DFT results

GGA-PBEsol run on Si3C(100) surface [Pmn21, no. 31], 5.0 Å thick layer finished: surface energy = 1.5 J m⁻²
PBE+D3(BJ) run on Ga2AlAs2Sb(100) surface [I-4m2, no. 119], 6.3 Å thick layer (remark: doubtful: it includes the strain energy of another functional's geometry) finished: surface energy = 0.8 J m⁻²
PET-OMAD-S (machine-learned potential) run on α-zirconium monosilicide(100) surface, 14.0 Å thick layer finished: surface energy = 2.4 J m⁻²
r2SCAN+D3(BJ)-ATM run on rock salt scandium nitride(001) surface, 15.8 Å thick layer finished: surface energy = 1.6 J m⁻²
r²SCAN run on PdNiGe2 [Pmc21], (010) surface, 18.0 Å film (remark: doubtful: it includes the strain energy of another functional's geometry) finished: surface energy = 1.6 J m⁻²
MACE-MPA-0 (machine-learned potential) run on PtNi4(100) surface [C2/m, no. 12], 3.6 Å thick layer finished: surface energy = 1.9 J m⁻²
MS2 run on TaNbWC3(110) surface [I4mm, no. 107], 6.6 Å thick layer (remark: doubtful: it includes the strain energy of another functional's geometry) finished: surface energy = 1.6 J m⁻²
r2SCAN+rVV10 run on zuktamrurite (iron diphosphide), (010) slab, 14.1 Å thick layer (remark: doubtful: it includes the strain energy of another functional's geometry) finished: surface energy = 2.1 J m⁻²
GGA-PBEsol run on silver(II) oxide(101) surface [P42/mmc, no. 131], 8.3 Å thick layer finished: surface energy = 0.6 J m⁻²
GGA-PBEsol run on tin carbide(001) surface [Pnnm, no. 58], 7.1 Å thick layer finished: surface energy = 0.7 J m⁻²
PET-MAD-S 1.6 (machine-learned potential) run on HfCd(110) surface [P4/nmm, no. 129], 6.4 Å thick layer finished: surface energy = 1.7 J m⁻²
GGA-PBE run on YAlGe(010) surface [Cmcm, no. 63], 5.2 Å thick layer (remark: doubtful: it includes the strain energy of another functional's geometry) finished: surface energy = 1.2 J m⁻²